BaSbO2Cl (Cmcm, orthorhombic) | optB86b-vdW | magnetic moment: 0.0 μB per atom
ScZr2Cl3 (C2/m, monoclinic) | r2SCAN+D4 | magnetic moment: 0.0 μB per atom
BaC4O4 (I4/mcm, tetragonal) | DFT (r2SCAN) | magnetic moment: 0.0 μB per atom
Sn2(BO3)Cl (P321, trigonal) | DFT-PBE | magnetic moment: 0.0 μB per atom
CsY5CoI8 (P2/m, monoclinic) | DFT (r2SCAN) | magnetic moment: 0.0 μB per atom
CrO3 (P-1, triclinic) | r2SCAN+rVV10 | magnetic moment: 0.0 μB per atom
LiYbH3 (Pm-3m, cubic) | DFT-PBE | magnetic moment: 0.0 μB per atom
Na2ZnCo2O5 (P-3, trigonal) | DFT (r2SCAN) (remark: the magnetic order is undecided) | magnetic moment: 0.0 μB per atom
Cu7PbSn (P4/nmm, tetragonal) | DFT-PBE | magnetic moment: 0.0 μB per atom
NaBaTa2O6 (Fm-3m, cubic) | DFT (r2SCAN) | magnetic moment: 0.0 μB per atom
CdI2-type IrTe2 | r2SCAN+rVV10 | magnetic moment: 0.0 μB per atom
Cs2KZn3As3 (P63/mcm, hexagonal) | r2SCAN+rVV10 | magnetic moment: 0.0 μB per atom